crystal & symmetry & functional & result \\
\hline
Ra$_2$ScNbO$_6$ & Fm-3m & r2SCAN & splitting of the top two valence bands 0.00 eV \\
Rh$_2$Sb & Fm-3m & r2SCAN & intensity reflection coefficient at 450 nm 39 %; intensity reflection coefficient at 550 nm 53 %; intensity reflection coefficient at 633 nm 58 %; intensity reflection coefficient at 650 nm 57 % \\
Sr$_2$PuRuO$_6$ & P2$_1$/c & r2SCAN+U & net magnetic moment μ 0.2 μB/atom \\
Ca$_2$TaN$_3$ & Cmc2$_1$ & r2SCAN & theoretical V(∂E$_g$^dir/∂V) -1.14 eV; bulk modulus B 86.3 GPa \\
Mo5CoRh6 & Immm & r2SCAN & atomic volume 14 Å³ per atom \\
K$_2$B$_{10}$O$_{14}$(OH)$_4$·H$_2$O & P-1 & r2SCAN & effective mass m$_n$* for electrons 13° away from the a axis 0.54 m₀; m$_e$* at 13° from b 0.58 m₀; electron effective mass m$_e$* at 6° from the (001) normal 0.65 m₀ \\
CeYCl5 & P21/m & r2SCAN+U & 5d orbital population per Ce atom (occupied states) 1.4; occupied Ce 5d band center relative to the valence band maximum -4.89 eV; 4f orbital population per Ce atom (occupied states) 1.3; occupied Ce 4f band center relative to the valence band maximum -1.08 eV; 4d orbital population per Y atom (occupied states) 1.5; occupied Y 4d band center relative to the valence band maximum -4.50 eV \\
MnPt6Sn & P4/mmm & r2SCAN & σ$_{abs}$/V for a small spherical nanoparticle in water at λ = 400–700 nm 11 μm²/μm³; σ$_{abs}$/V for a small spherical nanoparticle in water at λ = 700–1350 nm 3.7 μm²/μm³ \\